Q: What does r2SCAN give for BiMoN3 (space group Cmcm) (remark: without LO-TO splitting)?
A: The highest optical phonon frequency at Γ is 893 1/cm.

Task: estimate the HSE06 result for IrInO4 (space group I4_1md, No. 109).
Answer: mean atomic volume 11.6 Å³ per atom

Q: What does MACE-MPA-0+D3(BJ) (machine-learned potential) give for Li10N3Br (space group P-6m2, No. 187) (under biaxial strain of +2% in the (0001) plane)?
A: The strain energy is 3.502 meV atom⁻¹ and the mean in-plane normal stress in the tension-positive convention is 2.181 GPa.

Task: estimate the mBEEF result for Ti3Au2NiGaAl2 (space group Amm2) (remark: doubtful: it includes the strain energy of another functional's geometry).
Answer: formation energy per atom -0.63 eV/atom

Q: What does HSE06 give for AlBNP (space group Pmc2_1, No. 26) (remark: doubtful: it includes the strain energy of another functional's geometry)?
A: The formation energy per atom is -0.64 eV/atom.

Q: What does revPBE0 give for LiIrSe2 (space group R-3m, No. 166) (+3% biaxial strain in (11-20), no Poisson relaxation)?
A: The calculated band gap Eg is 2.39 eV.

Task: estimate the AM05 result for ordered Ni5Sn0.5Si0.5 (space group C2/m, No. 12).
Answer: N(E) within ~0.4 eV of EF 1.276 states/eV per atom, spin polarization ratio near the Fermi energy -16.34 % and largest on-site spin moment 0.180 μ_B

Q: What does r2SCANh give for In8As7Sb (space group P-4m2)?
A: The calculated band gap Eg is 0.37 eV.

Q: What does B3PW91 give for K2MgPbTe4 (space group I-42m, No. 121)?
A: The calculated band gap Eg is 1.22 eV.

Task: estimate the PBEsol result for FrLuTe2 (space group P6_3/mmc, No. 194).
Answer: C13 19.82 GPa, C33 61.86 GPa, C44 20.30 GPa, νH 0.256, polycrystalline P-wave velocity 2.731 km/s and vt (polycrystal) 1.564 km/s

Task: estimate the HSE06 result for Sc2ZnO4 (space group R3m, No. 160) (at a pressure of 4 GPa).
Answer: calculated band gap Eg 4.50 eV

Q: What does PBEsol give for CdHgSeTe (space group R3m) (+3% biaxial strain in the (0001) plane)?
A: The mean atomic volume is 32.5 Å³ per atom.